First-principles data

PdPtSi2 (Pmn2_1)
functional: PBE
density of states within about 0.2 eV of the Fermi level: 0.245 states/eV per atom

BiIn3Se2Te4 (Imm2)
functional: SCAN
remark: doubtful
density of states within about 0.2 eV of the Fermi level: 0.450 states/eV per atom

AsB3GaN3 (Pmm2)
functional: PBE+D3(BJ)
density of states within about 0.2 eV of the Fermi level: 0.165 states/eV per atom

Co4Mo3W (P-6m2)
functional: LDA
density of states within about 0.2 eV of the Fermi level: 1.142 states/eV per atom
spin polarisation near the Fermi level: -9.92 %
largest spin moment on one atom: 0.387 μB

Ga3AlAsSb3 (P3m1), -1% biaxial strain in the (10-10) plane
functional: PBE
density of states within about 0.2 eV of the Fermi level: 0.039 states/eV per atom
energy relative to the unstrained cell: 2.022 meV/atom
mean in-plane stress, positive in tension: -1.083 GPa

L12 Fe3Pd
functional: RPBE
density of states within about 0.2 eV of the Fermi level: 1.123 states/eV per atom
mean Fermi velocity: 2.800 10⁵ m/s
spin polarisation near the Fermi level: -74.92 %
largest spin moment on one atom: 2.760 μB

N2TiZr (R-3m)
functional: LAK
density of states within about 0.2 eV of the Fermi level: 0.365 states/eV per atom

B6La (Pm-3m), +4.5% [110]/[001] shear strain
functional: rev-vdW-DF2
density of states within about 0.2 eV of the Fermi level: 0.141 states/eV per atom
energy relative to the unstrained cell: 6.112 meV/atom
shear stress: 4.206 GPa

Zr2Ti2CN3 (R-3m), +1.5% biaxial strain in the (0001) plane, other dimensions held
functional: TPSS
density of states within about 0.2 eV of the Fermi level: 0.353 states/eV per atom

SnCdTe2, sheet
functional: PBE
density of states within about 0.2 eV of the Fermi level: 0.359 states/eV per atom

oP10-B4Fe, at p = 2.5 GPa
functional: RPBE
density of states within about 0.2 eV of the Fermi level: 0.342 states/eV per atom

Ge3Si5Sn2 (R3m), at p = 0.5 GPa
functional: r2SCAN
density of states within about 0.2 eV of the Fermi level: 0.177 states/eV per atom